DFT results

compound; space group; case; functional; result
As2S3; Pna21; -; r2SCAN+rVV10; magnetization M 0.0 μ_B/atom
Al2BiTe2; #164; temperature: 300; Boltzmann equation in r2SCAN+D4; average lattice thermal conductivity at 300 K from the Boltzmann transport equation with r2SCAN 4.48 W m⁻¹ K⁻¹